Computed values

[DFT (r2SCAN)] Ir (Fm-3m), Al_Ir–F_Ir pair (with F off-center), 108-site supercell, 4.41 Å apart, on lattice sites 4.72 Å apart, sharing 1 host neighbour, F beside 3 Ir: change in total relaxation volume on association of the two defects = 0.2 Å3, largest shift in position of any host atom = 0.11 Å, Al Bader charge = 2.24 e, d_min(Al-Ir) = 2.64 Å, displacement of Al from the ideal lattice site = 0.02 Å, F Bader charge = -0.65 e
[DFT (r2SCAN)] Ru (P63/mmc), Mo_Ru-C_i pair, 96-site supercell, 4.53 Å apart, sharing 1 host neighbour, C beside 6 Ru: change in total relaxation volume on association of the two defects = 0.0 Å3, largest shift in position of any host atom = 0.12 Å, Mo Bader charge = 0.82 e, d_min(Mo-Ru) = 2.60 Å, displacement of Mo from the ideal lattice site = 0.04 Å, C Bader charge = -0.83 e